Computed values

Al2InGaSe2S2 (#8), Cm atomic arrangement with 67% mixed pairs | rev-vdW-DF2 (remark: doubtful: it relaxed to a cell whose proportions differ from the given one's by over 8%) | energy of formation: -0.70 eV per atom
ScBi3Al2O9 (#12) | HSE06 (remark: doubtful: it includes the strain energy of another functional's geometry) | energy of formation: -2.04 eV per atom
Ag3TeSe4 (#12) | PET-OMAD-S (machine-learned potential) | energy of formation: -0.04 eV per atom
Cu2HgSnSSe3 (#38) | r2SCAN | energy of formation: -0.29 eV per atom
Ca9Te2SeC9 (#189) | r2SCAN | energy of formation: -0.72 eV per atom
VPtSSe3 (#156) | r2SCAN (remark: doubtful: it includes the strain energy of another functional's geometry) | energy of formation: -0.65 eV per atom
Ba3CaRu2S9 (P-3m1) | LDA | energy of formation: -1.32 eV per atom
Ta5Cr4Mo (#123) | r2SCAN | energy of formation: 0.05 eV per atom
Ba2LaAcO4Cl2 (#38) | r2SCAN+rVV10 | energy of formation: -3.30 eV per atom
SiNiGe (#62) | LDA (remark: doubtful: it includes the strain energy of another functional's geometry) | energy of formation: -0.18 eV per atom
LiAgSi2 (#187) | PBEsol | energy of formation: 0.69 eV per atom
Lu2Hf2O7 (lutetium hafnate) (#12) | r2SCAN | energy of formation: -3.80 eV per atom
TaNbS4 (R3m) | rVV10 | energy of formation: -1.15 eV per atom
InAlSb2 (Cm) | MACE-MPA-0 (machine-learned potential) | energy of formation: 0.04 eV per atom
Sc4PtNi2In (#166) | PBEsol | energy of formation: -0.64 eV per atom
ZrAgAl (P-62m) | r2SCAN | energy of formation: -0.27 eV per atom
LaNa3Se3 (#148) | rev-vdW-DF2 (remark: doubtful: it includes the strain energy of another functional's geometry) | energy of formation: -1.44 eV per atom
GaGeSb (P-3m1) | r2SCAN | energy of formation: -0.07 eV per atom
Al2B5N4P3 (#44) | PBEsol | energy of formation: -0.41 eV per atom
BaSrAu3Al4As (#25) | r2SCAN | energy of formation: -0.66 eV per atom
PbAs (#164) | r2SCAN (remark: doubtful: it includes the strain energy of another functional's geometry) | energy of formation: 0.11 eV per atom
Y2ZnIn (#44) | r2SCAN | energy of formation: -0.43 eV per atom
Pb4Sn4Se2Te3S3 (#6) | PET-OMAD-S (machine-learned potential) | energy of formation: -0.39 eV per atom
CdScRhPt (#216) | r2SCAN | energy of formation: -0.82 eV per atom